Simulation summary

DFT-PBEsol run on nickel monosilicide, film, in (001) orientation,, about 9 Å thick, with Ir for the outermost Ni finished: vacuum work function = 4.91 eV